DFT results

* delafossite LuAgO2, +0.5% [11-20] uniaxial strain: GGA-PBEsol average volume per atom 15.5 Å³ per atom
* Al5 Co1 Cu1 in Cm: r²SCAN average volume per atom 14.1 Å³ per atom
* Al1 Se3 Y1 in R-3c: GGA-PBE average volume per atom 23.2 Å³ per atom
* Al2 P7 Sc5 in C2/m, under biaxial strain of -1% in the (010) plane: r²SCAN cell parameter a 11.68 Å, b 5.296 Å, lattice parameter c 8.175 Å, volumetric mass density 3.283 g/cm^3, mean distance to the closest neighbouring atom 2.541 Å, shortest P–neighbor distance in the first coordination shell 2.460 Å
* SnSi2O6 in C2, -0.75% biaxial strain in the (001) plane: GGA-PBEsol average volume per atom 13.9 Å³ per atom
* Ge1 O6 Si2 in C222: SevenNet-l3i5 (machine-learned potential) average volume per atom 14.9 Å³ per atom
* O8 Si3 Zr1 in Cmmm: HSE03 calculated minimum direct band gap 4.537 eV
* Au1 In1 S1 Se1 in P3m1: LDA formation enthalpy -0.25 eV atom⁻¹
* H2CdO2 in P-3m1, -0.5% uniaxial strain along [0001]: PBE+D3(BJ) E(ε) − E(0) 0.102 meV/atom, σ (uniaxial, tension positive) -0.245 GPa
* Br1 Cl1 N2 Zr2 in Pmm2: optB88-vdW (remark: doubtful) electron effective mass 0.50 m0
* 2H-WSe2 in P63/mmc, +3% [11-20] uniaxial strain: PBE0 calculated minimum direct band gap 2.543 eV [lab value: unstrained WSe2 (2H, P63/mmc): smallest direct gap 1.73 eV]
* Mo2 Re1 S8 W1 in P-6m2, under biaxial strain of -1.2% in the (0001) plane: GFN1-xTB (tight binding) (remark: doubtful: it relaxed to a cell whose proportions differ from the given one's by over 8%) N(E) within ~0.4 eV of EF 0.219 states/eV per atom, E(ε) − E(0) 3.365 meV/atom, average in-plane stress (σxx + σyy)/2 (tensile > 0) -2.492 GPa
* Cu1 Sn3 in C2/m, under 4 GPa pressure: LDA N(E) within ~0.2 eV of EF 0.428 states/eV per atom
* Se2 V1 in R-3m, at the lattice parameters of TaSe2: PBE+D3(BJ) (remark: doubtful) N(E) within ~0.2 eV of EF 0.513 states/eV per atom, degree of spin polarisation around EF 16.70 %, Drude plasma energy ħω_p along the c axis 0.667 eV
* HfZrSeS3O2, sheet, +1% biaxial strain in its plane: GLLB-SC electron effective mass 0.85 m0
* Li4AlTaO6 in Amm2: GGA-PBEsol calculated E_gap 3.12 eV